DFT results

Within r²SCAN, an extra B atom in amorphous Ta2N (mean over cells, at the most stable site) (remark: a most stable site has a host atom moved to another place, and a lower one may have been missed; a learned potential made the glass) is found to have a coordination number of B of 7.7.